At the r2SCAN+SOC level, the (101) facet of tetragonal triuranium silicide (7.3 Å thin film) shows an electronic DOS in a window of about ±0.2 eV centered on the Fermi energy of 2.587 states/eV per atom.
At the HSE level, the (11-20) surface of Hf4InC2As in P-6m2 (6.7 Å film) shows an electronic DOS in a window of about ±0.2 eV centered on the Fermi energy of 0.446 states/eV per atom.
According to GGA-PBEsol, the (10-10) facet of C14 ZrV2 (13.4 Å thin film) has an electronic DOS in a window of about ±0.2 eV centered on the Fermi energy of 1.471 states/eV per atom.
At the PBEsol+SOC level, a (0001) film of RuIr2Co2 (about 10 Å thick (on the ordered crystal's own axes), with Ag for the outermost Ir) shows an electronic DOS in a window of about ±0.2 eV centered on the Fermi energy of 1.019 states/eV per atom, a highest spin magnetic moment among all atomic sites of 1.199 μB and a largest magnitude of the atomic orbital moment μL of 0.076 μB.
At the GGA-PBEsol level, Ba2IrO6 in Fm-3m shows an electronic DOS in a window of about ±0.2 eV centered on the Fermi energy of 0.567 states/eV per atom.
At the HSE level, the (110) facet of Ta5Mo3 in P4/mmm (11.4 Å thin film) shows an electronic DOS in a window of about ±0.2 eV centered on the Fermi energy of 0.540 states/eV per atom.
At the HSE level, the (010) facet of Sc2Co2Si in C2/c (10.0 Å thin film) shows an electronic DOS in a window of about ±0.2 eV centered on the Fermi energy of 0.512 states/eV per atom.
According to LDA, the (001) facet of PtPS in P213 (8.7 Å thin film) has an electronic DOS in a window of about ±0.2 eV centered on the Fermi energy of 0.342 states/eV per atom.
According to GGA-PBEsol, a film, in (11-20) orientation, of Ti2O3 (titanium(III) oxide) (about 8 Å thick, with selenium in place of the outermost oxygen) has an electronic DOS in a window of about ±0.2 eV centered on the Fermi energy of 0.541 states/eV per atom.
According to HSE, the (100) facet of MgIrZn2 in I4/mmm (5.7 Å thin film) (remark: doubtful) has an electronic DOS in a window of about ±0.2 eV centered on the Fermi energy of 0.345 states/eV per atom.
According to HSE, the (001) facet of Sc2ZnN in Cmcm (8.8 Å thin film) has an electronic DOS in a window of about ±0.2 eV centered on the Fermi energy of 0.540 states/eV per atom.
At the GGA-PBEsol level, Sc2Pt2Ga in Immm shows an electronic DOS in a window of about ±0.2 eV centered on the Fermi energy of 0.627 states/eV per atom, a VRH shear modulus G of 44.03 GPa, a Hill-averaged Young's modulus of 119.7 GPa, a Poisson's ratio (Hill) of 0.359, a polycrystalline longitudinal elastic wave velocity vl of 4.419 km s⁻¹ and a transverse acoustic velocity vT in polycrystalline form of 2.072 km s⁻¹.
At the LDA level, the (100) facet of VZnGa2 in I-4m2 (7.3 Å thin film) (remark: doubtful: the cells may be in different spin or electronic states, so their differences needn't come from the stated change) shows an electronic DOS in a window of about ±0.2 eV centered on the Fermi energy of 0.805 states/eV per atom.
At the HSE level, the (110) facet of MgRh2In in Fm-3m (8.9 Å thin film) (remark: doubtful) shows an electronic DOS in a window of about ±0.2 eV centered on the Fermi energy of 0.275 states/eV per atom.
At the LDA level, the (110) facet of LiMgPdSn in F-43m (6.8 Å thin film) shows an electronic DOS in a window of about ±0.2 eV centered on the Fermi energy of 0.407 states/eV per atom.
According to rev-vdW-DF2, the (11-20) facet of Au2Sb in P63/mmc (8.3 Å thin film) (remark: doubtful) has an electronic DOS in a window of about ±0.2 eV centered on the Fermi energy of 0.504 states/eV per atom.